Within our DFT code (PBEsol), Si: silicon with 2 B and 1 F added, and 1 Si removed, in charge state −1, structure dcbb18 is found to have an E_rel (start = 0) of -0.54 eV. Within r2SCAN+rVV10, against HSE06's band edges, an antimony substitutional on tellurium in Ra2TeSe in R-3m, rhombohedral is found to have a donor ionization energy of 2.07 eV, an acceptor transition level relative to the valence band maximum of 1.43 eV and an ionisation energy of the defect's deepest level with respect to the closer band edge of 1.21 eV. Within r2SCAN+rVV10, PbO in P63mc is found to have a formation energy from the elements of -0.99 eV atom⁻¹. When PbO (litharge, P4/nmm) is measured, the formation enthalpy is -217.3 kJ/mol (298 K). A (0001)-oriented surface of Hg2Cd3Cl10 in R-3m, rhombohedral was studied in r2SCAN+rVV10, where its surface formation energy equals 0.10 J m-2. Within Quantum ESPRESSO (B86bPBE-XDM), the SiH3F structure is found to have a lattice energy of the crystal (UL) of 29.5 kJ/mol, a molar volume of 38.5 cm³/mol and a volumetric mass density of 1.30 g/cm^3. HfCuSi in Pnma, orthorhombic was studied in r2SCAN, where its average surface energy of the equilibrium crystal shape equals 1.99 J m-2, its proportion of the equilibrium particle surface occupied by the dominant facet type equals 29 %, its flatness of the crystal's equilibrium form equals 1.01, its elongation of the Wulff shape equals 1.02, its ECS sphericity equals 0.95 and its formation energy ΔEf for a 5 nm crystallite equals -0.405 eV atom⁻¹. Within r2SCAN, LiCrNH in P4/mmm is found to have a mass per unit volume of 3.85 g/cm^3, a decomposition energy ΔEd (compound minus competing phases) of 94 meV/atom, an E_coh of 3.62 eV atom⁻¹ and a total DOS at the Fermi energy of 0.33 per eV per atom. MgO: MgO with 1 C, 2 O, 1 Ti and 1 H added, and 1 Mg removed, in charge state +1, structure 0f9ae7 was studied in our DFT code (PBEsol), where its E_rel (start = 0) equals 0.43 eV. The (310) surface of Ce4H(NH2)3N4 in Cm was studied in r2SCAN+rVV10, where its surface formation energy equals 0.67 J m-2. ZrNiH in Cmcm was studied in r2SCAN+rVV10, where its total magnetic moment per atom equals 0.00 Bohr magnetons per atom. sodium yttrium oxide in R-3m, rhombohedral was studied in DD-RSH-CAM with spin-orbit coupling, where its computed Eg^dir − Eg (DD-RSH-CAM) equals 0.00 eV. Within r2SCAN+rVV10, elpasolite dicesium sodium yttrium hexachloride is found to have a mass per unit volume of 3.25 g/cm^3, a decomposition energy ΔEd (compound minus competing phases) of -30 meV/atom and an E_coh of 4.03 eV atom⁻¹. Within r2SCAN, a (100)-oriented surface of Zn4P6ON12 in I-43m, cubic is found to have a surface formation energy of 2.19 J m-2. Ca3AuN in Pm-3m, cubic was studied in r2SCAN+rVV10, where its formation energy from the elements equals -0.85 eV atom⁻¹. Within r2SCAN, Ti2Co2Ga10H in I4mm, tetragonal (spin polarisation off) is found to have a mass per unit volume of 7.14 g/cm^3, an E_coh of 3.53 eV atom⁻¹ and a total DOS at the Fermi energy of 0.325 per eV per atom. Within RPBE against the same mixture, Ba3PdO in Pnma (compare: mixture) is found to have a RPBE reaction energy for formation from the competing phases of 84 meV/atom. the Cu(111) surface under −1% strain at 150 °C and 10000 Pa was studied in RPBE (remark: counted from water less hydrogen), where its ΔE_O equals 1.10 eV. PuNi2Al in R-3m was studied in r2SCAN, where its cell volume per atom equals 15.7 Å³ per atom. A (010)-oriented surface of TiMoRu2As2 in P21/m, monoclinic was studied in RPBE (remark: on (010), nearest to Mo), where its final-state energy EFS for N2 dissociation (adjacent fragments, RPBE) equals -3.33 eV. Within r2SCAN, LaIrGa in Pnma is found to have a mass per unit volume of 10.65 g/cm^3, a decomposition energy ΔEd (compound minus competing phases) of -11 meV/atom, an E_coh of 5.48 eV atom⁻¹ and a total DOS at the Fermi energy of 0.61 per eV per atom. Within r2SCAN, GdHTe in P-6m2, hexagonal (face: (0 0 1)) is found to have an average surface energy of the equilibrium crystal shape of 0.79 J m-2, a flatness of the crystal's equilibrium form of 1, an elongation of the Wulff shape of 1.03, an ECS sphericity of 0.93, a formation energy ΔEf for a 5 nm crystallite of -1.206 eV atom⁻¹ and a proportion of the equilibrium crystal habit covered by {0001} faces of 1 %. Within r2SCAN, YNiGa in Pnma is found to have a computed energy gap of 0.00 eV. WS2 grown in a hydrogen ambient (10^−3.5 bar, 1050 °C, anion share 0.6) with Nb at a doping level of 10^20.17 cm⁻³ and given a post-growth anneal at 600 °C was studied in our DFT code (r2SCAN) (remark: hydrogen from H2 or its compound with the anion, whichever gives it the lower chemical potential; an upper limit), where its log10 of the compensating charge concentration in cm⁻³ equals 12. Within HSE06, PbSnGe2S4 in Pm, monoclinic is found to have a computed energy gap of 1.39 eV.